Calculated properties

Compound, Symmetry, Theory, Remark, Result
Ga2GeLaPt, "I4mm, No. 107", DFT-r2SCAN, -, Fermi-level DOS projected onto La 5d orbitals (per eV per La atom) 0.35; Fermi-level DOS projected onto La 4f orbitals (per eV per La atom) 0.076; Fermi-level DOS projected onto Pt 5d orbitals (per eV per Pt atom) 0.13; Fermi-level DOS projected onto Ga 4s orbitals (per eV per Ga atom) 0.053; Fermi-level DOS projected onto Ga 4p orbitals (per eV per Ga atom) 0.20; Fermi-level DOS projected onto Ge 4s orbitals (per eV per Ge atom) 0.019
InNa2S4Tl, "P2/m, No. 10", DFT-HSE06, -, computed minimum direct energy gap 1.64 eV; computed SOC-corrected band gap 1.53 eV; computed minimum direct band gap with spin-orbit coupling 1.65 eV
TaNb4C4, I4/m, DFT-r2SCAN, -, number of electrons in occupied 5d states per Ta atom 3.8; EF-referenced center of mass of the occupied Ta 5d partial DOS -3.24 eV; number of electrons in occupied 4d states per Nb atom 4.0; EF-referenced center of mass of the occupied Nb 4d partial DOS -4.01 eV; number of electrons in occupied 2p states per C atom 3.2; EF-referenced center of mass of the occupied C 2p partial DOS -4.64 eV
cubic CsHgCl3, Pm-3m, r2SCAN+rVV10, -, small-sphere absorption in water over the 400–700 nm range 3.6 μm²/μm³; small-sphere absorption in water over the 700–1350 nm range 0.69 μm²/μm³
K2YAcSe4, P2/m, r2SCAN+rVV10, -, number of electrons in occupied 3p states per K atom 6.0; occupied K 3p band centre relative to the VBM -12.93 eV; number of electrons in occupied 4d states per Y atom 1.7; number of electrons in occupied 6d states per Ac atom 1.8; number of electrons in occupied 5f states per Ac atom 0.5; occupied Ac 5f band centre relative to the VBM -1.92 eV
Fr2KCdF6, Fm-3m, DFT-r2SCAN, -, DOS at the Fermi level (SOC included) 0.79 per eV per atom
C3O9Tm2, "I2_13, No. 199", DFT-r2SCAN, 4f levels left out, E_hull 0.0 meV per atom; theoretical density 4.72 g/cm³
NaTl2SnCl5, Cmc21, r2SCAN+rVV10, -, nearest-neighbour Sn–Cl distance 2.65 Å; nearest-neighbour Na–Cl distance 2.67 Å; nearest-neighbour Tl–Cl distance 2.98 Å
CaCuF4, "Cmc2_1, No. 36", DFT-HSE06, -, computed Eg 4.80 eV
LiO12P4Sm, "C2/c, No. 15", DFT-r2SCAN, 4f levels left out, computed minimum direct energy gap 6.96 eV
YPt7Si2, I4/mmm, DFT-r2SCAN, -, number of electrons in occupied 4d states per Y atom 2.2; EF-referenced center of mass of the occupied Y 4d partial DOS -3.42 eV; number of electrons in occupied 5d states per Pt atom 9.0; EF-referenced center of mass of the occupied Pt 5d partial DOS -3.60 eV; number of electrons in occupied 3p states per Si atom 2.8; EF-referenced center of mass of the occupied Si 3p partial DOS -5.39 eV
Fe2RhIr, P4/mmm, r2SCAN+SOC, -, μ_orb of Fe (spins ∥ c) 0.066 μB; orbital moment μL of Fe with magnetisation parallel to [1 −1 0] 0.068 μB
F2Pd, "P2_1/c, No. 14", r2SCAN+rVV10, -, pressure coefficient of the band gap dE_g/dP -10.5 meV/GPa; computed dE_g/d ln V 0.29 eV; computed direct-gap volume deformation potential aV -0.30 eV; bulk modulus of elasticity 27.8 GPa
CaInTe2, "P4/mmm, No. 123", r2SCAN+rVV10, -, Fermi-level DOS projected onto Ca 3d orbitals (per eV per Ca atom) 0.063; Fermi-level DOS projected onto In 5s orbitals (per eV per In atom) 0.40; Fermi-level DOS projected onto In 5p orbitals (per eV per In atom) 0.15; Fermi-level DOS projected onto Te 5s orbitals (per eV per Te atom) 0.011; Fermi-level DOS projected onto Te 5p orbitals (per eV per Te atom) 0.23
C10H4Ba2O9, "C2/c, No. 15", r2SCAN+SOC, -, valence-band spin-splitting energy 0.00 meV; coefficient α of the SOC-induced valence-band spin splitting 0.00 eV Å; SOC-induced conduction-band spin splitting 0.00 meV; conduction-band spin-splitting coefficient α 0.00 eV Å
Al10Ir2Sr, "Cmcm, No. 63", DFT-r2SCAN, -, average Bader volume per Sr atom 16.9 Å^3; average Bader volume per Ir atom 39.7 Å^3; average Bader volume per Al atom 11.9 Å^3